Calculated properties

[r2SCAN+SOC] monoclinic Nb4As3P (space group C2), Se_As (site 2 of 2), site fraction 1/12 (remark: doubtful: it includes the strain energy of another functional's geometry): energy of substitution = 0.0 eV
[LDA] trigonal CaInAl2As (space group P3m1), Zn_Al (4-fold site), site fraction 1/12 (remark: doubtful: it includes the strain energy of another functional's geometry): energy of substitution = 0.1 eV
[AM05] monoclinic Sn2Si3Ge5 (space group Cm), In_Sn (site 2 of 2), site fraction 1/6 (remark: doubtful: it includes the strain energy of another functional's geometry): energy of substitution = 0.2 eV
[PBE+D3(BJ)] monoclinic WMo3STe7 (space group Pm), As_S, site fraction 1/4: energy of substitution = 1.3 eV